Formula	Symmetry	Theory	Result
La<sub>3</sub>NiRh	C2/m	r2SCAN meta-GGA	mean atoms-in-molecules (AIM) basin volume for La 29.2 Å³; mean atoms-in-molecules (AIM) basin volume for Ni 24.9 Å³; mean atoms-in-molecules (AIM) basin volume for Rh 30.3 Å³
Y2Rh5Zn5	Pmmm	r2SCAN meta-GGA	mean atoms-in-molecules (AIM) basin volume for Y 15.9 Å³; mean atoms-in-molecules (AIM) basin volume for Rh 20.0 Å³; mean atoms-in-molecules (AIM) basin volume for Zn 13.2 Å³
Zr<sub>4</sub>AuC<sub>3</sub>	P6<sub>3</sub>/mmc	r2SCAN meta-GGA	mean atoms-in-molecules (AIM) basin volume for Zr 12.4 Å³; mean atoms-in-molecules (AIM) basin volume for Au 26.4 Å³; mean atoms-in-molecules (AIM) basin volume for C 14.8 Å³
BaCo(PO<sub>4</sub>)<sub>2</sub>	R-3	r²SCAN+U	mean atoms-in-molecules (AIM) basin volume for Ba 24.1 Å³; mean atoms-in-molecules (AIM) basin volume for Co 6.6 Å³; mean atoms-in-molecules (AIM) basin volume for P 2.8 Å³; mean atoms-in-molecules (AIM) basin volume for O 13.6 Å³
SrPt<sub>3</sub>Ge	Cmcm	r2SCAN meta-GGA	mean atoms-in-molecules (AIM) basin volume for Sr 16.8 Å³; mean atoms-in-molecules (AIM) basin volume for Pt 22.0 Å³; mean atoms-in-molecules (AIM) basin volume for Ge 14.0 Å³
neodymium oxide bromide	P4/nmm	r2SCAN meta-GGA	mean atoms-in-molecules (AIM) basin volume for Nd 17.9 Å³; mean atoms-in-molecules (AIM) basin volume for O 12.8 Å³; mean atoms-in-molecules (AIM) basin volume for Br 35.2 Å³
chromium trifluoride	Pnma	r²SCAN+U	mean atoms-in-molecules (AIM) basin volume for Cr 7.5 Å³; mean atoms-in-molecules (AIM) basin volume for F 13.4 Å³
CePuO<sub>5</sub>	C2/c	r²SCAN+U	mean atoms-in-molecules (AIM) basin volume for Ce 16.4 Å³; mean atoms-in-molecules (AIM) basin volume for Pu 14.3 Å³; mean atoms-in-molecules (AIM) basin volume for O 16.3 Å³
BaCo<sub>2</sub>N<sub>2</sub>	I4/mcm	r2SCAN meta-GGA	mean atoms-in-molecules (AIM) basin volume for Ba 26.2 Å³; mean atoms-in-molecules (AIM) basin volume for Co 14.3 Å³; mean atoms-in-molecules (AIM) basin volume for N 13.7 Å³
carlfriesite (CaTe<sub>3</sub>O<sub>8</sub>)	-	r2SCAN meta-GGA	mean atoms-in-molecules (AIM) basin volume for Ca 11.8 Å³; mean atoms-in-molecules (AIM) basin volume for Te 13.6 Å³; mean atoms-in-molecules (AIM) basin volume for O 13.6 Å³
Y<sub>3</sub>MgAl<sub>2</sub>	P-3m1	r2SCAN meta-GGA	mean atoms-in-molecules (AIM) basin volume for Y 19.1 Å³; mean atoms-in-molecules (AIM) basin volume for Mg 15.1 Å³; mean atoms-in-molecules (AIM) basin volume for Al 37.2 Å³
Ca<sub>3</sub>LaPt<sub>8</sub>	R3m	r2SCAN meta-GGA	mean atoms-in-molecules (AIM) basin volume for Ca 12.8 Å³; mean atoms-in-molecules (AIM) basin volume for La 19.8 Å³; mean atoms-in-molecules (AIM) basin volume for Pt 21.2 Å³
ZnGa2Te2Se2	P1	r²SCAN+rVV10	mean atoms-in-molecules (AIM) basin volume for Zn 15.8 Å³; mean atoms-in-molecules (AIM) basin volume for Ga 16.2 Å³; mean atoms-in-molecules (AIM) basin volume for Te 38.0 Å³; mean atoms-in-molecules (AIM) basin volume for Se 32.0 Å³
Ag<sub>2</sub>CuMnF<sub>8</sub>	C2	r²SCAN+U	mean atoms-in-molecules (AIM) basin volume for Ag 17.6 Å³; mean atoms-in-molecules (AIM) basin volume for Cu 9.5 Å³; mean atoms-in-molecules (AIM) basin volume for Mn 7.8 Å³; mean atoms-in-molecules (AIM) basin volume for F 13.9 Å³
ScMn<sub>2</sub>CP	Cmcm	r2SCAN meta-GGA	mean atoms-in-molecules (AIM) basin volume for Sc 10.2 Å³; mean atoms-in-molecules (AIM) basin volume for Mn 10.7 Å³; mean atoms-in-molecules (AIM) basin volume for C 13.7 Å³; mean atoms-in-molecules (AIM) basin volume for P 17.8 Å³
B27 YCu	-	r2SCAN meta-GGA	mean atoms-in-molecules (AIM) basin volume for Y 17.9 Å³; mean atoms-in-molecules (AIM) basin volume for Cu 25.1 Å³
Y<sub>3</sub>SbTe<sub>2</sub>	Immm	r²SCAN+rVV10	mean atoms-in-molecules (AIM) basin volume for Y 17.1 Å³; mean atoms-in-molecules (AIM) basin volume for Sb 41.8 Å³; mean atoms-in-molecules (AIM) basin volume for Te 40.9 Å³
UO2(OH)2	Cmce	r²SCAN+rVV10	mean atoms-in-molecules (AIM) basin volume for U 14.3 Å³; mean atoms-in-molecules (AIM) basin volume for O 13.9 Å³; mean atoms-in-molecules (AIM) basin volume for H 1.8 Å³
SrCrN<sub>2</sub>	Cmce	r2SCAN meta-GGA	mean atoms-in-molecules (AIM) basin volume for Sr 17.7 Å³; mean atoms-in-molecules (AIM) basin volume for Cr 8.9 Å³; mean atoms-in-molecules (AIM) basin volume for N 15.9 Å³
Ti<sub>5</sub>TaIr<sub>2</sub>	P-4m2	r2SCAN meta-GGA	mean atoms-in-molecules (AIM) basin volume for Ti 11.1 Å³; mean atoms-in-molecules (AIM) basin volume for Ta 17.2 Å³; mean atoms-in-molecules (AIM) basin volume for Ir 26.9 Å³
Sc<sub>5</sub>Si<sub>2</sub>Sb	I4/mcm	r2SCAN meta-GGA	mean atoms-in-molecules (AIM) basin volume for Sc 13.9 Å³; mean atoms-in-molecules (AIM) basin volume for Si 28.4 Å³; mean atoms-in-molecules (AIM) basin volume for Sb 39.8 Å³
IrAl2	Pnma	r2SCAN meta-GGA	mean atoms-in-molecules (AIM) basin volume for Ir 32.5 Å³; mean atoms-in-molecules (AIM) basin volume for Al 5.9 Å³
CuAu<sub>4</sub>Al<sub>3</sub>	I4/mmm	r2SCAN meta-GGA	mean atoms-in-molecules (AIM) basin volume for Cu 11.4 Å³; mean atoms-in-molecules (AIM) basin volume for Au 23.2 Å³; mean atoms-in-molecules (AIM) basin volume for Al 6.7 Å³
ScZrRuZn	P4mm	r2SCAN meta-GGA	mean atoms-in-molecules (AIM) basin volume for Sc 11.1 Å³; mean atoms-in-molecules (AIM) basin volume for Zr 14.5 Å³; mean atoms-in-molecules (AIM) basin volume for Ru 24.0 Å³; mean atoms-in-molecules (AIM) basin volume for Zn 21.4 Å³
Pt<sub>5</sub>Zn<sub>6</sub>	Immm	r2SCAN meta-GGA	mean atoms-in-molecules (AIM) basin volume for Pt 19.2 Å³; mean atoms-in-molecules (AIM) basin volume for Zn 11.3 Å³
CaLa<sub>4</sub>Pt<sub>4</sub>	I4/m	r2SCAN meta-GGA	mean atoms-in-molecules (AIM) basin volume for Ca 18.8 Å³; mean atoms-in-molecules (AIM) basin volume for La 25.6 Å³; mean atoms-in-molecules (AIM) basin volume for Pt 36.3 Å³
Ba3Sr3Ag2Zn	Amm2	r2SCAN meta-GGA	mean atoms-in-molecules (AIM) basin volume for Ba 36.3 Å³; mean atoms-in-molecules (AIM) basin volume for Sr 29.9 Å³; mean atoms-in-molecules (AIM) basin volume for Ag 55.5 Å³; mean atoms-in-molecules (AIM) basin volume for Zn 52.6 Å³
Hf<sub>4</sub>Cu<sub>2</sub>In<sub>5</sub>	P2/m	r2SCAN meta-GGA	mean atoms-in-molecules (AIM) basin volume for Hf 16.6 Å³; mean atoms-in-molecules (AIM) basin volume for Cu 16.6 Å³; mean atoms-in-molecules (AIM) basin volume for In 24.2 Å³
SbOF	Pnma	r²SCAN+rVV10	mean atoms-in-molecules (AIM) basin volume for Sb 18.3 Å³; mean atoms-in-molecules (AIM) basin volume for O 11.6 Å³; mean atoms-in-molecules (AIM) basin volume for F 13.3 Å³
Y4Rh2Pd	R-3m	r2SCAN meta-GGA	mean atoms-in-molecules (AIM) basin volume for Y 16.9 Å³; mean atoms-in-molecules (AIM) basin volume for Rh 33.9 Å³; mean atoms-in-molecules (AIM) basin volume for Pd 25.1 Å³
MgV<sub>4</sub>S<sub>8</sub>	F-43m	r2SCAN meta-GGA	mean atoms-in-molecules (AIM) basin volume for Mg 6.0 Å³; mean atoms-in-molecules (AIM) basin volume for V 9.2 Å³; mean atoms-in-molecules (AIM) basin volume for S 24.7 Å³
Ba2Mg6Al3	P-62m	r2SCAN meta-GGA	mean atoms-in-molecules (AIM) basin volume for Ba 31.0 Å³; mean atoms-in-molecules (AIM) basin volume for Mg 15.5 Å³; mean atoms-in-molecules (AIM) basin volume for Al 54.5 Å³